Simulation summary

With r2SCAN with spin-orbit coupling, by independent particles and with the shift to HSE06's gap, at long wavelengths, we obtain for Bi15Ba8PO48 [No. 149] (gap: HSE06, wavelength: 589, thickness: 500) a n(0) (IPA, with SOC) of 2.00 and a Δn(ω→0) (IPA+SOC) of 0.079.